Calculated properties

HSE run on ScRhNiCu (F-43m) (remark: without LO-TO splitting) finished: highest-frequency Γ mode without LO–TO splitting = 227 cm⁻¹